Simulation summary

interstitial H in amorphous InGaZnO4 of low density (5.24 g/cm³), 168-atom sample no. 2 / DD-PBE0 (remark: a learned potential made the glass; the activation energy is too high, to judge by measurements) / long-range migration barrier from the lowest-energy site, charge state +1: 1.14 eV